Computed values

harmonic transition-state theory on optB88-vdW//rev-vdW-DF2 predicts that HCHO(ads) → HCO(ads) + H(ads) on Mo(110) at a PF₃ precoverage of 3.6 nm⁻² (simulation cell of 1.12 nm² in the surface plane) (remark: the same calculation in rev-vdW-DF2 missed its lab check on clean surfaces' barriers) has a log10 of the forward rate constant in s⁻¹ at 200 °C of 9.8, a log10 of the forward rate constant in s⁻¹ at 300 °C of 10.4, a log10 of the forward rate constant in s⁻¹ at 400 °C of 10.8 and a log10(k_rev/s⁻¹) at 300 °C, per site at unit coverages of 6.2. r²SCAN+rVV10 predicts that one Na atom on free-standing single-layer 1H-MoS₂ with 2 S vacancies at nearest separation across the two faces, at +6% (tensile) biaxial strain (remark: this method missed its lab check) has an E_bind at the most favourable binding site, free-atom reference, positive when bound of 2.92 eV, an energy change on moving one Na atom from the bulk to its most stable site of -1.79 eV and a most favourable site energy, adatom on the perfect sheet taken as zero of -0.50 eV. PBEsol on HSE06 geometries gives Ge on Si's site next to Se on Si's site in diamond cubic Si in Fd-3m (charge +1, spin 1/2, about C3v symmetry, nucleus: Se with 3 Si at 2.49 to 2.51 Å and 1 Ge at 2.66 Å, part of the defect, 2.66 Å from the atom with the most spin) (remark: probably depends on the cell's size) a Voronoi spin population of the atom of 0.039 electrons. HSE06 + one-dimensional multiphonon theory predicts that a platinum-for-zirconium substitution (Pt_{Zr}) in m-ZrO₂ (overall spin moment 1 μB when the defect charge is +1, 0 μB when it is 0) (remark: the host also self-traps holes; near or past the s-wave limit, so it only shows fast capture; such values missed their lab check badly, and real capture can be far faster) has a σ_p(T = 300 K) for direct multiphonon capture of a hole at a defect of charge 0 of 2.4e-14 cm², a σ_p(T = 150 K) for direct multiphonon capture of a hole at a defect of charge 0 of 3.6e-14 cm², a σ_p(T = 450 K) for direct multiphonon capture of a hole at a defect of charge 0 of 1.8e-14 cm², a hole trapping coefficient at 300 K via direct multiphonon emission, trap charge state 0 prior to capture of 1.5e-07 cm³/s and an activation energy of the hole capture cross section near 300 K for charge state 0 of -0.02 eV. DFT (r2SCAN) gives an O atom (bonded to 1 In, 2 Ga and 1 Zn; 2.98 Å from the defect) at interstitial H (charge -1; as H on metal; nearest metals Ga at 1.5 Å, Zn at 2.3 Å, Ga at 3.1 Å, Ga at 3.2 Å and Ga at 3.2 Å) in amorphous indium gallium zinc oxide with an atomic ratio of In:Ga:Zn = 1:2:1 (remark: such values missed their lab check; a learned potential made the glass; usually not the lowest form at this charge) an oxygen-17 quadrupolar coupling C_Q of 2.56 MHz and an asymmetry parameter η of the electric field gradient tensor of 0.31. TASK on r²SCAN geometries gives InAlP₂:Si (space group P-4m2) with Si substituting 3.12% of P, [Si_P] = 6.8×10²⁰ cm⁻³ (ordered alloy supercell, periodic charge-neutral doping, pristine r2SCAN lattice constants, SOC not included) (remark: not checked against measurements; its carriers are neither clearly free nor bound) a net magnetic moment per dopant of 0.99 μ_B, a magnetisation projected onto the Si atom of 0.15 μ_B and a contribution of Si's neighbours to the magnetic moment of 0.10 μ_B. DFT (r2SCAN) gives a Zn atom (neighbours O at 1.96, 2.00, 2.01 and 2.02 Å; nearest metal Zn at 2.87 Å; 3.45 Å from the defect) at an O vacancy holding one H (charge 0; as H on metal; the missing O was bonded to 2 In and 1 Zn; nearest metals In at 2.1 Å, Zn at 2.5 Å, In at 2.5 Å, Zn at 2.6 Å and Zn at 3.7 Å) in reduced-density amorphous InGaZnO₄ (ρ = 4.75 g cm⁻³) (remark: a learned potential made the glass; this form is never the stable one in HSE06) an integrated s spin density within the atom's PAW sphere of 0.002 electrons, a l = 1 projected spin population in the atom's PAW augmentation sphere of 0.002 electrons and a d component of the site-projected spin magnetisation (PAW sphere) of 0.001 electrons. PBEsol on r²SCAN geometries predicts that vacancy-mediated migration of rhodium in TiSi₂ in Cmcm (Si-site substitution plus Si vacancy, a < c < b cell convention, element-rich limits at the elemental phases or spontaneous vacancy onset, ignoring other compounds) (remark: the same calculation in r2SCAN missed its lab check; diffusion in real samples may be far faster) has an activation energy of diffusion with equilibrium vacancies, Ti-rich of 1.47 eV and an activation energy of diffusion with equilibrium vacancies, Si-rich of 2.48 eV.